Computed values

| crystal | space group | system | functional | remark | result |
|---|---|---|---|---|---|
| alpha-Rh$_{2}$As | - | crystal structure from r2SCAN | PBEsol | - | ρλ at constant λ 10.3 ×10⁻¹⁶ Ω m² |
| bare (111) face of Pt | - | one impact of a neutral 6.8 eV Xe atom, polar angle of incidence 30°, impact parameters of 1.11 Å and 1.77 Å with respect to two first-layer Pt atoms, surface temperature 0 K, depth counted downward from the top host atom | r2SCAN molecular dynamics | one trajectory, not a mean | instantaneous projectile kinetic energy (t = 1.3 fs) 6.85 eV; instantaneous projectile kinetic energy (t = 24 fs) 6.90 eV; instantaneous projectile kinetic energy (t = 44.4 fs) 6.89 eV; instantaneous projectile kinetic energy (t = 65 fs) 6.62 eV; instantaneous projectile kinetic energy (t = 86.3 fs) 5.61 eV; instantaneous projectile kinetic energy (t = 117.8 fs) 1.40 eV |
| Si | Fd-3m | in tension along [100], other stresses relaxed | r2SCAN | - | volume change at 30% tensile strain 16.0 %; volume change at 32.5% tensile strain 13.7 % |
| InGaZnO$_{4}$ (amorphous, quench rate = 270 K/ps) | - | O atom (bonded to 1 In, 1 Ga and 1 Zn; 2.25 Å from the defect) at interstitial H (charge +1; as a hydroxyl; nearest metals In at 2.5 Å, Zn at 2.5 Å, Zn at 2.7 Å, Zn at 2.7 Å and In at 2.7 Å) | r2SCAN | such values missed their lab check; a learned potential made the glass | ¹⁷O quadrupolar coupling constant C_Q 4.91 MHz; quadrupolar asymmetry parameter η$_{Q}$ 0.25 |
| N_O in amorphous In-Ga oxide (In:Ga = 3:1) | - | site average | DD-PBE0 | a learned potential made the glass; not checked against measurements, and a related check on crystals missed; a single hole may be bound too weakly | effective two-electron correlation energy (U_eff) -0.36 eV |
| bare W(110) | - | bis(ethylcyclopentadienyl)ruthenium adsorbed on a full inhibitor layer of trimethoxy(propyl)silane (bound by Si(nPr)(OMe)3 → SiC5H13O2* + CH2O* + ½ H2; 2.0 per nm²), less one molecule per cell,, 1.48 nm² cell, gas at 10 Pa | transition-state theory on r2SCAN+rVV10 | not checked against measurements; the reference layer relaxed to a lower form; with estimated vibrations | log10 θ$_{eq}$ of the intact molecule at 250 °C, neglecting reactions 0.0 |
| t-HfO$_{2}$:Al (P42/nmc) with 6.25% Al on the cation sublattice and 1.56% charge-compensating V_O on the O sublattice | - | cell and ions relaxed to zero stress, single Hf$_{30}$Al$_{2}$O$_{63}$ SQS cell | LDA | the same calculation in r2SCAN+rVV10 missed its lab check; the tetragonal cell is distorted, and is tetragonal only on average | ⟨ε^S⟩, static relative permittivity 28.9; minimum principal static dielectric constant (clamped, constant strain) 21.5; intermediate principal low-frequency dielectric constant at constant strain, ionic plus electronic 30.6; largest principal static dielectric constant at fixed strain 34.6 |
| 2H-aluminum nitride | - | C–Si defect pair (C$_{\mathrm{N}}$–Si$_{\mathrm{Al}}$), global-minimum configuration found for each charge state | DD-r2SCAN | not checked against measurements | relaxation volume (charge state +1, electron reservoir at the VBM) 0.5 Å3; relaxation volume ΔV$_{rel}$ of the +1 charge state, Fermi energy at the conduction band edge 7.5 Å3; strain derivative of the defect formation energy, dE_f/dε, for biaxial tension in the (001) plane, q = +1, E$_{F}$ at the VBM 42 meV/%; strain derivative of the defect formation energy for uniaxial stress along [100] (tensile strain positive), charge state +1, E$_{F}$ at the VBM, minimum over defect orientations 13 meV/%; max. dE_f/dε over orientations (uniaxial stress ∥ [100], tensile ε > 0, q = +1, E$_{F}$ = E$_{VBM}$) 19 meV/% |
| H$_{2}$* + O* → OH* + H* on Ru(10$\bar{1}$5) predosed to 8.9 O per nm² | - | lateral cell area: 1.35 nm² | RPBE//rev-vdW-DF2 | not checked against measurements; the layer rearranges into a higher form than its reference, and a lower one may exist; the search may have missed a lower arrangement of the layer | surface reaction energy ΔE, each adsorbate in its own cell -1.01 eV |
| free-standing (010) slab of polar orthorhombic (Pca21) Hf$_{0.5}$Zr$_{0.5}$O$_{2}$ with 6 cation layers | - | polar c axis, layer-by-layer Hf/Zr ordering, 3 adsorbed H$_{2}$O per face per 27 Å² surface unit cell | PBEsol on r2SCAN+rVV10 geometries | not checked against measurements; some molecules are loosely bound and turn easily; sensitive to the arrangement of H | absolute vacuum-level difference between the two surfaces 0.01 eV |
| SiMe4 adsorbed on hydroxylated monoclinic ZrO2(-111), with 4.5 bridging OH per nm² | - | coverage 0.75 per nm², intact | rev-vdW-DF2//r2SCAN+rVV10 | not checked against measurements | adsorption energy E$_{ads}$ (negative = exothermic) -0.48 eV |
| anatase titanium dioxide | - | Ga replacing Ti (Ga$_{\mathrm{Ti}}$) | G0W0 from r2SCAN + r2SCAN relaxation energies | the host's gap is unsure; the carriers probably lie mostly on the host's atoms; not converged with the cell's size; not checked against measurements | (3+/2+) level relative to the valence band maximum 0.90 eV |
| amorphous phase of In-Ga-Zn-O with 4:2:3 cation stoichiometry | - | O atom (bonded to 2 In and 1 Ga; 3.70 Å from the defect) at an O vacancy holding one H (charge +1; as H on metal; the missing O was bonded to 2 In and 2 Zn; nearest metals In at 2.0 Å, Zn at 2.2 Å, In at 2.3 Å, Zn at 2.6 Å and In at 3.4 Å) | r2SCAN | not checked against measurements; a learned potential made the glass; without the cell's charged background, about 0.2 eV higher per unit of positive charge; with the core hole its sign may differ | O 1s binding energy shift in the initial-state approximation, relative to the O mean in the pristine film -0.31 eV; defect-induced initial-state shift in the O 1s binding energy of the same atom 0.09 eV |
| rhodium | Fm$\bar{3}$m | Si solute atom at an Rh lattice site, coherent TB on (111), | RPBE on r2SCAN geometries | not checked against measurements | segregation energy at the site closest to the fault plane (negative = bound) -0.057 eV; minimum segregation energy among sites near the fault, negative if attractive -0.060 eV |
| aqueous cleavage of the Si-O bond of Si(OH)3-OB(OH)3⁻ (a cluster model of borosilicate glass) by acid hydrolysis with H3O⁺ | - | 3 added explicit waters, c(etchant) = 1 mol/L, along the associative path | ωB97M-V/C-PCM//B3LYP-D4 | this method missed its lab check | Gibbs free energy barrier at 25 °C (largest rise from the reactants or any preceding minimum) 67.0 kJ/mol; log10 of the pseudo-first-order Eyring rate constant per bond in s⁻¹ at 25 °C and 1 mol/L etchant 1.1 |
| dissociation of adsorbed Al(CH$_{3}$)ClF into adsorbed Al(CH$_{3}$)Cl and F on the Al/Rh-terminated RhAl(110) surface | - | - | harmonic transition-state theory on rev-vdW-DF2 | this method missed its lab check on barriers | log10 k$_{f}$(200 °C) in s⁻¹ 5.4; log10 k$_{f}$(300 °C) in s⁻¹ 6.8; log10 k$_{f}$(400 °C) in s⁻¹ 7.8; log10(k$_{rev}$/s⁻¹) at 300 °C, per site at unit coverages 11.5; log10 of the reaction probability per incident gas molecule at 300 °C 0.0 |
| gas-phase dissociative ionization e⁻ + AlH(nBu) → AlH + nBu⁺ (rearranged) + 2 e⁻ | - | - | CCSD(T)//ωB97X-D3(BJ) | not checked against measurements | thermodynamic energy threshold E$_{thr}$ at 0 K 8.87 eV |
| H-terminated Ge(100)-(2×1) with one H per dimer atom | - | reaction Ge-H* + InMe3 → Ge-InMe2* + CH4 (ligand exchange on a hydrogen-ended surface), lateral cell area of 1.28 nm² | r2SCAN+rVV10 | - | TS distance between the H and C atoms that become bonded 1.62 Å; TS distance between the In and Ge atoms that become bonded 3.01 Å; transition-state interatomic distance of the Ge–H bond broken in the reaction 1.83 Å; transition-state interatomic distance of the In–C bond broken in the reaction 2.38 Å; lower bound on ν$_{imag}$ at the transition state 1046 cm^-1 |
| tantalum | Im$\bar{3}$m | substitutional Bi on the Ta site at the 1/2⟨111⟩ edge dislocation, b = 1/2⟨111⟩, line direction ⟨112⟩, slip plane (110), defect spacing of 8.0 Å along the line | PBEsol | - | distance between Bi and its closest neighboring atom in the bulk 2.95 Å; Lowdin charge of Bi, bulk -0.01 e |
| amorphous phase of In-Ga-Zn-O with 1:3:2 cation stoichiometry | - | O atom (bonded to 1 In, 1 Ga and 2 Zn at 1.84 to 2.62 Å), non-defective cell, melt-quench realization 5 | HSE06 on r2SCAN geometries | such values missed their lab check; a learned potential made the glass | ¹⁷O quadrupolar coupling constant C_Q -2.98 MHz |
| amorphous In-Ga oxide (In:Ga = 2:1) | - | In atom (neighbours O at 2.03, 2.12, 2.14, 2.14, 2.48 and 2.52 Å; nearest metal Ga at 3.16 Å; 2.4 Å from the defect) at interstitial H (charge +1; as a hydroxyl; nearest metals Ga at 2.4 Å, In at 2.4 Å, Ga at 2.6 Å, Ga at 2.6 Å and In at 2.8 Å) | HSE06 on r2SCAN geometries | such values missed their lab check, which had only other elements; a learned potential made the glass; includes a lasting rearrangement of the glass | ¹¹⁵In C_Q -354 MHz; quadrupolar asymmetry parameter η$_{Q}$ 0.30 |
| one Au atom on free-standing monolayer 1H-MoSe2 with one Se vacancy in the upper face | - | where it lands from above | r2SCAN+rVV10 | this method missed its lab check | height relative to the layer mid-plane (negative below) 1.88 Å |
| amorphous HfO$_{2}$ surface at a coverage of 6.7 OH per nm² | - | surface Hf atom (bonded to 6 O, and to Cl of the adsorbate; 3.2 Å below the adsorbate-free surface's top heavy atom) beside reacted SiCl4 (split into Cl3Si (on O) and Cl (on Hf)), adsorption density 0.84 nm⁻² | HSE06 ΔSCF on r2SCAN+rVV10 geometries | its lab check passed, but had no case like this; one small patch, and a learned potential made the glass; other products may be lower; less sure for a transition metal in a compound | hafnium 4f7/2 core-electron binding energy shift (ΔCEBE) from the same level in the substrate 0.35 eV |
| GaN(10$\bar{1}$0)-supported Ru_6 cluster (bare support) | - | minimum-energy configuration found, non-reacted with the surface | r2SCAN+rVV10 | this method missed its lab check; a larger cell may hold a lower, longer shape; the flat form isn't level | island binding energy per atom with respect to well-separated adatoms (> 0 if bound) 1.73 eV; energy to remove one atom from the cluster as an isolated adatom 2.49 eV; E$_{f}$/atom, referenced to the bulk metal 1.96 eV; average binding energy per atom of the supported cluster, free-atom reference (positive = bound) 4.71 eV; E_4 + E_2 − E$_{N}$ (adsorbed clusters, N the total number of atoms) 2.64 eV; E_3 + E_3 − E$_{N}$ (adsorbed clusters, N the total number of atoms) 3.38 eV |